Calculated properties

## monoclinic HfO2 (P21/c), Ba on Hf's site next to F on O's site, on the O site with 3 Hf neighbours at a mean 2.08 Å, net spin 1 μB at charge 0 and 0 μB at charge -1
HSE06 results
remark: one charge is never the lowest (negative U); the host also self-traps holes; such energies were too low in their lab check
vertical PL energy, valence band hole captured by the defect at q = -1: 0.16 eV
vertical photoionization energy for hole emission from charge state 0: 2.99 eV

## amorphous In-Ga-Zn oxide (In:Ga:Zn = 1:3:6), interstitial H (charge 0; as H on metal; nearest metals Ga at 1.8 Å, Ga at 2.5 Å, Zn at 2.7 Å, Zn at 3.1 Å and Zn at 3.3 Å)
HSE06 results
remark: not checked against measurements; a learned potential made the glass
energy relative to the mean of the two neighbouring charge states, positive if this form is never stable, counting only the hydride at -1: 2.27 eV

## amorphous Al2O3 on amorphous SiO2, O atom (bonded to 4 Al at 1.82 to 1.99 Å; 4.8 Å from the defect's centre; 1.6 Å into the amorphous Al2O3 from the interface) at an O vacancy with added 2 F (charge 0; 1.8 Å into the amorphous Al2O3 from the interface) in a stack
r2SCAN ΔSCF on HSE06 geometries results
remark: atoms' shifts narrowly missed their lab check; one small model of the interface; includes a wider rearrangement of the stack
ΔE_B(O 1s) referenced to the average line position inside the a-Al2O3 layer without the defect: 0.34 eV

## clean Al0.25Ga0.75N(0001) with N adatoms, reaction 2 N (adatoms) → N2(g) (desorption of a group V dimer) at two adatoms in neighbouring hollows (bare N and bare N), not counting the cost of moving one adatom there from the 2×2 pattern, 1.04 nm² cell
r2SCAN+rVV10 results
remark: not checked against measurements; one random arrangement of the alloy
net reaction energy to the desorbed, separated products: 0.46 eV